DFT results

Q: What does PBEsol ΔSCF on HSE06 geometries give for a Hf atom (bonded to 6 O at 2.02 to 2.81 Å; 3.1 Å from the defect's centre; 1.1 Å into the monoclinic HfO2 from the interface) at an O vacancy (charge -2; 3.4 Å into the monoclinic HfO2 from the interface) in a stack of (001)-oriented monoclinic HfO2 on amorphous SiO2 (remark: atoms' shifts narrowly missed their lab check; one small model of the interface; the frozen core made Hf's shifts 21% too large in test molecules)?
A: The Hf 4f core-level shift (CLS) referenced to the same atom in the defect-free cell is -1.15 eV, the initial-state part of the defect-induced Hf 4f BE shift (same atom, with vs. without the defect) is -0.39 eV and the final-state (screening) contribution to the Hf 4f binding energy shift relative to the same atom in the defect-free structure is -0.76 eV.